Within r2SCAN+rVV10, a rearranged OH-bearing amorphous Al2O3 surface at an adsorbed HCl coverage of 1.8 nm⁻² (simulation cell with a 1.11 nm² cross-section parallel to the surface) (remark: a rebuilt layer, which a real surface needn't reach; one patch of a glass that a learned potential made) is found to have a mean Bader charge (added Cl bonded to 1 Al) of -0.84 e and a mean Cl-Al bond length (added Cl bonded to 1 Al) of 2.170 Å.
Within r2SCAN+rVV10, a rearranged form of amorphous SiO2 with OH, after adsorbing 4.1 HF per nm² (1.45 nm² cell) (remark: a rebuilt layer, which a real surface needn't reach; one patch of a glass that a learned potential made) is found to have a mean Bader charge (added F bonded to 1 Si) of -0.86 e and a mean F-Si bond length (added F bonded to 1 Si) of 1.579 Å.
Within r2SCAN+rVV10, Br-exchanged Si(100)-(2×1):H (one H per dimer atom) with 0.8 H per nm² converted to Br (simulation cell with a 1.18 nm² cross-section parallel to the surface) is found to have a mean Bader charge (added Br bonded to 1 Si) of -0.70 e and a mean Br-Si bond length (added Br bonded to 1 Si) of 2.253 Å.
initially clean rutile TiO2(110) with 5.2 adsorbed HCl molecules per nm² (simulation cell with a 1.15 nm² cross-section parallel to the surface) was studied in r2SCAN+rVV10 (remark: a rebuilt layer, which a real surface needn't reach; sensitive to the slab's thickness), where its mean Bader charge (added H bonded to 1 O) equals 0.63 e and its mean H-O bond length (added H bonded to 1 O) equals 0.981 Å.
Within r2SCAN+rVV10, hydroxylated β-Ga2O3(010), with 5.8 terminal OH and 5.8 bridging OH per nm², after replacing 11.6 OH per nm² by Cl (1.37 nm² cell) (remark: a rebuilt layer, which a real surface needn't reach) is found to have a mean Bader charge (added Cl bonded to 2 Ga) of -0.58 e and a mean Cl-Ga bond length (added Cl bonded to 2 Ga) of 2.348 Å.
fluorinated monoclinic HfO2(001), with 7.6 bridging F per nm², after adsorbing 5.7 HF per nm² (simulation cell with a 1.05 nm² cross-section parallel to the surface) was studied in r2SCAN+rVV10 (remark: a rebuilt layer, which a real surface needn't reach; the starting surface has a lower form), where its mean Bader charge (added F bonded to 1 Hf) equals -0.73 e and its mean F-Hf bond length (added F bonded to 1 Hf) equals 1.961 Å.